DFT results

RPBE//r²SCAN+rVV10 predicts that the reaction H(g) + Cl* → HCl(g) (abstraction by a radical) at a surface Si atom on Cl-covered Si(001)-2×1, strained by −1.5% in its plane (2.29 nm² surface cell) (remark: not checked against measurements) has an adsorption energy before reaction (negative if bound) of 0.04 eV, a reaction energy (from the separated reactants to the separated products) of -0.74 eV, a reaction energy (from the separated reactants to the adsorbed products, before desorption) of -0.70 eV and a desorption energy of the gaseous product of -0.04 eV.
rev-vdW-DF2//r²SCAN+rVV10 gives the reaction O-Zr(NMe2)3* + H → O-Zr(NMe2)2(NMeCH2)* + H2 (hydrogen abstraction by a radical; following O-H* + Zr(NMe2)4 → O-Zr(NMe2)3* + HNMe2; the grafted Zr is bonded to one O and one OH of the surface) on α-cristobalite SiO2(101) with 4.9 single silanols per nm² (1.63 nm² cell) (remark: not checked against measurements) an adsorption energy before reaction (negative if bound) of -0.16 eV, a reaction energy (from the separated reactants to the separated products) of -0.89 eV, a reaction energy (from the separated reactants to the adsorbed products, before desorption) of -0.99 eV and a desorption energy of the gaseous product of 0.10 eV.
ωB97M-V//r²SCAN+rVV10 predicts that the reaction SiH4(g) + H* → SiH3* + H2(g) (exchange with a surface group; the molecule's Si atom gives one of its own H atoms to the leaving group, and takes the surface's) at a surface Si atom on hydrogen-terminated Si(001)-2×1 surface with one germanium atom just beneath the reaction site (2.36 nm² surface cell) (remark: not checked against measurements) has an adsorption energy before reaction (negative if bound) of -0.27 eV, a reaction energy (from the separated reactants to the separated products) of -0.09 eV, a reaction energy (from the separated reactants to the adsorbed products, before desorption) of -0.13 eV and a desorption energy of the gaseous product of 0.04 eV.
rev-vdW-DF2//r²SCAN+rVV10 predicts that the reaction SiCl4(g) + H* → SiCl3* + HCl(g) (exchange with a surface group; the two bonds swap partners) at a surface Ge atom on H-covered Ge(110) (1.36 nm² cell) (remark: not checked against measurements) has an adsorption energy before reaction (negative if bound) of -0.29 eV and a reaction energy (from the separated reactants to the separated products) of 0.46 eV.
rev-vdW-DF2//r²SCAN+rVV10 predicts that the ligand transfer F* + Hacac → acac* + HF, which hands acac to a top Al atom (originally bonded to 2 O and 2 F) on amorphous Al2O3 with 7.2 F per nm² (1.11 nm² cell) (remark: not checked against measurements; one patch of a glass that a learned potential made; the surface is metastable, as it has a lower form) has an adsorption energy before reaction (negative if bound) of -1.58 eV, a reaction energy (from the separated reactants to the separated products) of -0.45 eV, a reaction energy (from the separated reactants to the adsorbed products, before desorption) of -0.34 eV, a desorption energy of the gaseous product of -0.10 eV and a reaction energy (from the separated reactants to the separated products, in the surface's lowest form found) of -0.60 eV.
r²SCAN+rVV10 gives the reaction O-H* + HfCl4 → O-HfCl3* + HCl (first ligand exchange) on hydroxylated ZnO (wurtzite) (0001), 5.6 bridging OH/nm^2 (1.08 nm² surface cell) (remark: not checked against measurements; a more strongly bound state lies off this path; the polar slab has an unscreened field) an adsorption energy before reaction (negative if bound) of -3.61 eV.
HSE06-D3(BJ)//r²SCAN+rVV10 with a ωB97M-V cluster correction gives the reaction N-H* + SiMe3(NHSiMe3) → N-SiMe2(NHSiMe3)* + CH4 (first ligand exchange) on β-Si3N4(0001) surface with 6.0 NH2/nm² and 6.0 NH/nm² (1.50 nm² supercell) (remark: not checked against measurements) an adsorption energy before reaction (negative if bound) of -0.68 eV, a reaction energy (from the separated reactants to the separated products) of -1.43 eV, a reaction energy (from the separated reactants to the adsorbed products, before desorption) of -1.62 eV and a desorption energy of the gaseous product of 0.19 eV.